With HSE06, we obtain for a defect pair of Mg incorporated on the Hf sublattice and Sc incorporated on the Hf sublattice (Mg_Hf–Sc_Hf) in ferroelectric orthorhombic HfO2 (remark: the host may rearrange around Mg_Hf–Sc_Hf(+1); the host may rearrange around Mg_Hf(+1)) a binding energy (positive if they attract) (Mg_Hf(+1) + Sc_Hf(0) → Mg_Hf–Sc_Hf(+1)) of 0.71 eV.